r2SCAN predicts that Mg4As2O (I4/mmm, tetragonal) has a one-dimensional rms displacement of Mg atoms at 298 K of 0.107 Å, a one-dimensional rms displacement of As atoms at 298 K of 0.083 Å and a one-dimensional rms displacement of O atoms at 298 K of 0.106 Å.
r²SCAN+U predicts that Li2UBr6 (C2/m) has a one-dimensional rms displacement of Li atoms at 298 K of 0.230 Å, a one-dimensional rms displacement of U atoms at 298 K of 0.135 Å and a one-dimensional rms displacement of Br atoms at 298 K of 0.179 Å.
r2SCAN predicts that SrZn(SO4)2 (R-3, rhombohedral) has a one-dimensional rms displacement of Sr atoms at 298 K of 0.106 Å, a one-dimensional rms displacement of Zn atoms at 298 K of 0.090 Å, a one-dimensional rms displacement of S atoms at 298 K of 0.077 Å and a one-dimensional rms displacement of O atoms at 298 K of 0.102 Å.
r2SCAN gives Ba2MoO5 (Pna21) a one-dimensional rms displacement of Ba atoms at 298 K of 0.095 Å, a one-dimensional rms displacement of Mo atoms at 298 K of 0.074 Å and a one-dimensional rms displacement of O atoms at 298 K of 0.107 Å.
r²SCAN+rVV10 predicts that K3Au3Sb2 (R-3m, rhombohedral) has a one-dimensional rms displacement of K atoms at 298 K of 0.172 Å, a one-dimensional rms displacement of Au atoms at 298 K of 0.162 Å and a one-dimensional rms displacement of Sb atoms at 298 K of 0.129 Å.
r²SCAN+U gives NiPtO4 (Cmmm) a one-dimensional rms displacement of Ni atoms at 298 K of 0.060 Å, a one-dimensional rms displacement of Pt atoms at 298 K of 0.049 Å and a one-dimensional rms displacement of O atoms at 298 K of 0.074 Å.
r2SCAN predicts that pyrochlore Gd2Hf2O7 has a one-dimensional rms displacement of Gd atoms at 298 K of 0.095 Å, a one-dimensional rms displacement of Hf atoms at 298 K of 0.058 Å and a one-dimensional rms displacement of O atoms at 298 K of 0.083 Å.
r2SCAN gives S-phase MgCuAl2 a one-dimensional rms displacement of Mg atoms at 298 K of 0.109 Å, a one-dimensional rms displacement of Cu atoms at 298 K of 0.082 Å and a one-dimensional rms displacement of Al atoms at 298 K of 0.085 Å.
r²SCAN+rVV10 gives tolbachite (CuCl2) (C2/m) a one-dimensional rms displacement of Cu atoms at 298 K of 0.139 Å and a one-dimensional rms displacement of Cl atoms at 298 K of 0.138 Å.
r2SCAN predicts that BiCuSnS4 (Imma, orthorhombic) has a one-dimensional rms displacement of Bi atoms at 298 K of 0.111 Å, a one-dimensional rms displacement of Cu atoms at 298 K of 0.138 Å, a one-dimensional rms displacement of Sn atoms at 298 K of 0.103 Å and a one-dimensional rms displacement of S atoms at 298 K of 0.101 Å.
r2SCAN predicts that BiNbO4 (P-1, triclinic) has a one-dimensional rms displacement of Bi atoms at 298 K of 0.088 Å, a one-dimensional rms displacement of Nb atoms at 298 K of 0.067 Å and a one-dimensional rms displacement of O atoms at 298 K of 0.096 Å.
r2SCAN gives B2 RuSi a one-dimensional rms displacement of Ru atoms at 298 K of 0.053 Å and a one-dimensional rms displacement of Si atoms at 298 K of 0.063 Å.
r2SCAN gives MgZn2Se3 (Cc, monoclinic) a one-dimensional rms displacement of Mg atoms at 298 K of 0.118 Å, a one-dimensional rms displacement of Zn atoms at 298 K of 0.117 Å and a one-dimensional rms displacement of Se atoms at 298 K of 0.103 Å.
r2SCAN predicts that Ag3SbS3 (P21/c) has a one-dimensional rms displacement of Ag atoms at 298 K of 0.192 Å, a one-dimensional rms displacement of Sb atoms at 298 K of 0.136 Å and a one-dimensional rms displacement of S atoms at 298 K of 0.143 Å.
r2SCAN gives Pt3In7 (Im-3m, cubic) a one-dimensional rms displacement of Pt atoms at 298 K of 0.080 Å and a one-dimensional rms displacement of In atoms at 298 K of 0.097 Å.
r2SCAN gives Ba4AgAuO6 (Cmcm, orthorhombic) a one-dimensional rms displacement of Ag atoms at 298 K of 0.089 Å, a one-dimensional rms displacement of Ba atoms at 298 K of 0.091 Å, a one-dimensional rms displacement of Au atoms at 298 K of 0.075 Å and a one-dimensional rms displacement of O atoms at 298 K of 0.105 Å.
r²SCAN+rVV10 gives ZnMnGa4Se8 (P-4, tetragonal) a one-dimensional rms displacement of Zn atoms at 298 K of 0.113 Å, a one-dimensional rms displacement of Mn atoms at 298 K of 0.115 Å, a one-dimensional rms displacement of Ga atoms at 298 K of 0.102 Å and a one-dimensional rms displacement of Se atoms at 298 K of 0.102 Å.
r2SCAN predicts that Mg2ZnWN4 (I-42m) has a one-dimensional rms displacement of Mg atoms at 298 K of 0.075 Å, a one-dimensional rms displacement of Zn atoms at 298 K of 0.080 Å, a one-dimensional rms displacement of W atoms at 298 K of 0.056 Å and a one-dimensional rms displacement of N atoms at 298 K of 0.073 Å.
r²SCAN+rVV10 gives BaCa2Te3 (P-3m1, trigonal) a one-dimensional rms displacement of Ba atoms at 298 K of 0.107 Å, a one-dimensional rms displacement of Ca atoms at 298 K of 0.111 Å and a one-dimensional rms displacement of Te atoms at 298 K of 0.104 Å.
r2SCAN predicts that alpha-Ga4GeO8 has a one-dimensional rms displacement of Ga atoms at 298 K of 0.061 Å, a one-dimensional rms displacement of Ge atoms at 298 K of 0.058 Å and a one-dimensional rms displacement of O atoms at 298 K of 0.073 Å.
r2SCAN gives B2 ScCu (Pm-3m) a one-dimensional rms displacement of Sc atoms at 298 K of 0.088 Å and a one-dimensional rms displacement of Cu atoms at 298 K of 0.125 Å.
r2SCAN predicts that Nb4CrSi3 (I4/mcm) has a one-dimensional rms displacement of Nb atoms at 298 K of 0.056 Å, a one-dimensional rms displacement of Cr atoms at 298 K of 0.064 Å and a one-dimensional rms displacement of Si atoms at 298 K of 0.064 Å.
r2SCAN predicts that Tb3WO6(BO3) (P63) has a one-dimensional rms displacement of Tb atoms at 298 K of 0.066 Å, a one-dimensional rms displacement of W atoms at 298 K of 0.057 Å, a one-dimensional rms displacement of B atoms at 298 K of 0.071 Å and a one-dimensional rms displacement of O atoms at 298 K of 0.082 Å.
r2SCAN gives SrP3 (C2/m, monoclinic) a one-dimensional rms displacement of Sr atoms at 298 K of 0.106 Å and a one-dimensional rms displacement of P atoms at 298 K of 0.097 Å.